1. ScAgTe$_{2}$ (P$\bar{3}$m1): r2SCAN meta-GGA enthalpy of formation -0.94 eV/atom
2. HfZr$_{2}$RuN$_{4}$ (P$\bar{6}$m2): r2SCAN meta-GGA enthalpy of formation -1.08 eV/atom
3. ordered PdIn$_{0.5}$Ga$_{0.5}$ (P4/mmm): RPA@r2SCAN enthalpy of formation -0.61 eV/atom
4. Mg2BiSbO6 (R-3): TM (remark: doubtful: it includes the strain energy of another functional's geometry) enthalpy of formation -2.04 eV/atom
5. PdCu$_{2}$Ga (P4/mmm): r2SCAN meta-GGA enthalpy of formation -0.29 eV/atom
6. Nb$_{2}$RuMo$_{2}$ (I4/mmm): PET-OMat-S (machine-learned potential) enthalpy of formation -0.14 eV/atom
7. Ta$_{2}$ZnC (R3m): DFT (PBEsol) enthalpy of formation -0.41 eV/atom
8. MgHg3O4 (Cmmm): HSE06 hybrid DFT (remark: doubtful: it includes the strain energy of another functional's geometry) enthalpy of formation -0.69 eV/atom
9. GeSi$_{8}$C (R3m): PET-OMat-S (machine-learned potential) enthalpy of formation 0.19 eV/atom
10. AlBNAs (R3m): DFT (PBEsol) enthalpy of formation -0.60 eV/atom
11. LuNi$_{4}$Au (F$\bar{4}$3m): r2SCAN+rVV10 enthalpy of formation -0.38 eV/atom
12. La2PtPd (Fm-3m): HSE06 hybrid DFT (remark: doubtful: it includes the strain energy of another functional's geometry) enthalpy of formation -1.05 eV/atom
13. PbZnSSe (P6$_{3}$mc): DFT-LDA (remark: doubtful: it includes the strain energy of another functional's geometry) enthalpy of formation -0.53 eV/atom
14. ordered Ba$_{0.5}$Ca$_{0.5}$F$_{2}$ (I4$_{1}$/amd): r2SCAN+rVV10+SOC enthalpy of formation -4.20 eV/atom
15. AuGaSSe (I2$_{1}$2$_{1}$2$_{1}$): WC enthalpy of formation -0.31 eV/atom
16. Pb$_{6}$CdSTe$_{6}$ (R3m): DFT-LDA (remark: doubtful: it includes the strain energy of another functional's geometry) enthalpy of formation -0.35 eV/atom